DFT results

Q: What does r2SCAN+rVV10 give for Ca4Pd3Sb8 (P-4m2)?
A: The minimum palladium–antimony bond distance d$_{min}$ is 2.57 Å, the first-neighbor distance r(Sb–Sb) is 3.13 Å, the minimum calcium–palladium bond distance d$_{min}$ is 3.22 Å and the minimum calcium–antimony bond distance d$_{min}$ is 3.28 Å.

Task: estimate the r2SCAN+rVV10 result for cesium tetrachloroplatinate (P4/mmm).
Answer: minimum platinum–chlorine bond distance d$_{min}$ 2.32 Å and minimum cesium–chlorine bond distance d$_{min}$ 3.49 Å

Q: What does r2SCAN give for CrIr$_{2}$Si (I4/mmm)?
A: The minimum iridium–chromium bond distance d$_{min}$ is 2.62 Å and the minimum iridium–silicon bond distance d$_{min}$ is 2.62 Å.

Task: estimate the r2SCAN+rVV10 result for SrSe2 (Pnma).
Answer: first-neighbor distance r(Se–Se) 2.64 Å and minimum strontium–selenium bond distance d$_{min}$ 3.11 Å

Task: estimate the r2SCAN result for Al$_{2}$Cu$_{2}$Pd$_{2}$TiMg (P$\bar{4}$m2).
Answer: minimum palladium–aluminum bond distance d$_{min}$ 2.60 Å, minimum titanium–palladium bond distance d$_{min}$ 2.60 Å, minimum copper–aluminum bond distance d$_{min}$ 2.64 Å, minimum titanium–copper bond distance d$_{min}$ 2.64 Å and minimum magnesium–copper bond distance d$_{min}$ 2.67 Å

Task: estimate the r2SCAN result for Mg5Zn3 (Cmmm).
Answer: minimum magnesium–zinc bond distance d$_{min}$ 2.75 Å and first-neighbor distance r(Mg–Mg) 2.92 Å

Task: estimate the r2SCAN result for AuRuSr$_{2}$N (P4/mmm).
Answer: minimum ruthenium–nitrogen bond distance d$_{min}$ 1.89 Å, minimum strontium–nitrogen bond distance d$_{min}$ 2.70 Å and minimum strontium–gold bond distance d$_{min}$ 3.29 Å

Task: estimate the r2SCAN+U result for Sr$_{3}$Fe$_{2}$CmO$_{8}$ (Amm2).
Answer: minimum iron–oxygen bond distance d$_{min}$ 1.87 Å, minimum Cm–O interatomic distance 2.26 Å and minimum strontium–oxygen bond distance d$_{min}$ 2.41 Å

Task: estimate the r2SCAN result for sodium tetrahydroxocuprate(II) (Pna2$_{1}$).
Answer: minimum oxygen–hydrogen bond distance d$_{min}$ 0.96 Å, minimum copper–oxygen bond distance d$_{min}$ 1.94 Å and minimum sodium–oxygen bond distance d$_{min}$ 2.26 Å

Q: What does r2SCAN+rVV10 give for Tl3AgU2S6 (C2/m)?
A: The minimum uranium–sulfur bond distance d$_{min}$ is 2.69 Å, the minimum silver–sulfur bond distance d$_{min}$ is 2.78 Å and the minimum thallium–sulfur bond distance d$_{min}$ is 3.13 Å.

Q: What does r2SCAN+rVV10 give for C$_{16}$H$_{16}$I$_{2}$O$_{14}$Zn$_{2}$ (C2)?
A: The minimum hydrogen–oxygen bond distance d$_{min}$ is 0.96 Å, the minimum hydrogen–carbon bond distance d$_{min}$ is 1.08 Å, the minimum carbon–oxygen bond distance d$_{min}$ is 1.24 Å, the first-neighbor distance r(C–C) is 1.39 Å, the minimum zinc–oxygen bond distance d$_{min}$ is 1.98 Å and the minimum carbon–iodine bond distance d$_{min}$ is 2.10 Å.

Q: What does r2SCAN give for RhHg$_{2}$KF$_{8}$ (P2/m)?
A: The minimum rhodium–fluorine bond distance d$_{min}$ is 1.98 Å, the minimum mercury–fluorine bond distance d$_{min}$ is 2.28 Å and the minimum potassium–fluorine bond distance d$_{min}$ is 2.59 Å.